CoRhRu [I4mm], neutral vacancy on the ruthenium sublattice, calculated in a cell of 27 atoms by PBEsol → density of states within about 0.4 eV of the Fermi level 1.372 states/eV per atom, spin polarisation near the Fermi level -6.38 %, largest spin moment on one atom 1.313 μB
AuPt4Zn10 [C2/m], neutral gold on the platinum site (site 2 of 2), calculated in a cell of 45 atoms by r2SCAN+SOC → density of states within about 0.4 eV of the Fermi level 0.315 states/eV per atom
β-CuPd, beryllium dopant on a copper site, sublattice concentration 1/16 by PBEsol → density of states within about 0.4 eV of the Fermi level 0.880 states/eV per atom
rhombohedral BaBiO3 [R-3] by PBEsol (remark: doubtful: the average over energy may be far from the value at the Fermi level itself, and can even change the other way) → density of states within about 0.4 eV of the Fermi level 0.078 states/eV per atom
O5Sc6 [C2/m] by r2SCAN → density of states within about 0.4 eV of the Fermi level 0.482 states/eV per atom
Ca3InRh8 [R3m] by PBEsol → density of states within about 0.4 eV of the Fermi level 1.035 states/eV per atom
HfMg3Zr12 [P4/mmm], neutral native hafnium interstitial, calculated in a cell of 32 atoms by HSE06 → density of states within about 0.4 eV of the Fermi level 0.892 states/eV per atom
CuGa2LaZn [I-4m2], cobalt dopant on a copper site, sublattice concentration 1/5 by HSE06 → density of states within about 0.4 eV of the Fermi level 0.339 states/eV per atom, spin polarisation near the Fermi level -0.91 %, net spin moment of the cell 1.827 μB, largest spin moment on one atom 2.006 μB
As4Cu2Fe2Sr3 [P-3m1], europium dopant on a strontium site (next to 6 As and 6 Cu), sublattice concentration 1/9 by TASK → density of states within about 0.4 eV of the Fermi level 0.542 states/eV per atom, spin polarisation near the Fermi level 29.98 %, net spin moment of the cell 28.14 μB, largest spin moment on one atom 6.514 μB
C4NSc8 [R-3m], phosphorus dopant on a nitrogen site, sublattice concentration 1/4 by r2SCAN (remark: doubtful: the average over energy may be far from the value at the Fermi level itself, and can even change the other way) → density of states within about 0.4 eV of the Fermi level 0.486 states/eV per atom
NbO4Sr2 [I4/mmm], indium dopant on a niobium site, sublattice concentration 1/5 by HSE06 → density of states within about 0.4 eV of the Fermi level 0.241 states/eV per atom
Ca2Pd4SnGe3 [P-4m2], As substituting for Ge (4-fold site), 1 in 12 by r2SCAN → density of states within about 0.4 eV of the Fermi level 0.459 states/eV per atom
AuNi3Zr8 [C222] by OFR2 → density of states within about 0.4 eV of the Fermi level 1.200 states/eV per atom
Hf2TaNbC4 [R-3m] by r2SCAN+D3(BJ)-ATM+SOC (remark: doubtful: the average over energy may be far from the value at the Fermi level itself, and can even change the other way) → density of states within about 0.4 eV of the Fermi level 0.273 states/eV per atom
C4Ge3 [Cm] by LDA → density of states within about 0.4 eV of the Fermi level 0.169 states/eV per atom
HfNi2Si2 [I4/mmm], magnesium dopant on a hafnium site, sublattice concentration 1/5 by PBEsol → density of states within about 0.4 eV of the Fermi level 0.541 states/eV per atom
Co3NiGe8 [C2], neutral Co-on-Ge antisite (site 1 of 4), 36-atom cell by HSE12s → density of states within about 0.4 eV of the Fermi level 0.251 states/eV per atom, spin polarisation near the Fermi level 8.53 %, net spin moment of the cell 11.83 μB, largest spin moment on one atom 2.164 μB
ordered MgSc2Sn0.5Si1.5 [Amm2] by SCAN+rVV10 → density of states within about 0.4 eV of the Fermi level 0.377 states/eV per atom
HfIn5Lu2 [Cmmm] by r2SCAN → density of states within about 0.4 eV of the Fermi level 0.577 states/eV per atom, energy of mixing from Lu3In5 and Hf3In5 in the Cmmm structure 17.00 meV/atom
CoFe5Hf4Mn2 [C2/m] by HSE06 → density of states within about 0.4 eV of the Fermi level 0.299 states/eV per atom, spin polarisation near the Fermi level 20.97 %, largest spin moment on one atom 3.130 μB
GaRhU [P-62m], lead dopant on a gallium site, with 16.7% lead by PBEsol → density of states within about 0.4 eV of the Fermi level 1.734 states/eV per atom, spin polarisation near the Fermi level 57.26 %, net spin moment of the cell 10.16 μB, largest spin moment on one atom 1.516 μB
Rh3Cu5 [R-3m], neutral Cu vacancy (site 1 of 3), 32-atom cell by r2SCAN+SOC → density of states within about 0.4 eV of the Fermi level 0.936 states/eV per atom
C5NbSi4 [P3m1], neutral vacancy on the silicon sublattice (site 4 of 4), calculated in a cell of 70 atoms by GFN1-xTB (tight binding) → density of states within about 0.4 eV of the Fermi level 0.429 states/eV per atom
AgAlLaY [F-43m], neutral silver on the aluminum site, calculated in a cell of 32 atoms by optB88-vdW → density of states within about 0.4 eV of the Fermi level 0.952 states/eV per atom
CaAuAl [P4/nmm], Pb substituting for Al, 1 in 8 by r2SCAN+SOC → density of states within about 0.4 eV of the Fermi level 0.417 states/eV per atom
RhSn2 [I4/mcm], bismuth dopant on a tin site, sublattice concentration 1/16 by HSE06 → density of states within about 0.4 eV of the Fermi level 0.308 states/eV per atom
D019 Fe3Sn [P63/mmc], Si substituting for Sn, 25% Si by BEEF-vdW → density of states within about 0.4 eV of the Fermi level 0.718 states/eV per atom, spin polarisation near the Fermi level -26.66 %, net spin moment of the cell 27.6 μB, largest spin moment on one atom 2.390 μB
Y6RuRh5 [Cmmm] by r2SCAN → density of states within about 0.4 eV of the Fermi level 0.391 states/eV per atom
AuLa2Ni4Sb3 [P-4m2], neutral vacancy on the lanthanum sublattice, calculated in a cell of 30 atoms by r2SCAN → density of states within about 0.4 eV of the Fermi level 0.607 states/eV per atom
Au4Ba3 [R-3], neutral vacancy on the gold sublattice (site 3 of 3), calculated in a cell of 28 atoms by PBEsol → density of states within about 0.4 eV of the Fermi level 0.567 states/eV per atom
Mg14CuBi [P-6m2], Li substituting for Mg (next to 12 Mg), 1 in 28 by AM05 → density of states within about 0.4 eV of the Fermi level 0.414 states/eV per atom
Co2PdPtSi2 [P4mm], neutral palladium on the silicon site (next to 4 Co, 4 Pd and 1 Pt), calculated in a cell of 24 atoms by r2SCAN → density of states within about 0.4 eV of the Fermi level 0.631 states/eV per atom, spin polarisation near the Fermi level -43.90 %, net spin moment of the cell 8.189 μB, largest spin moment on one atom 1.382 μB